Calculated properties

Compound  Symmetry  System  Method  Volume [Å3/atom]
HfScKO4  Pmma  -  DFT (r2SCAN)  16.0
Be2Mn5P  I4/mcm  -  DFT (r2SCAN)  11.7
InMgSc  P3m1  -  DFT (r2SCAN)  22.1
Nb4OsN3H2  P63/mmc  spin polarization neglected  DFT (r2SCAN)  10.1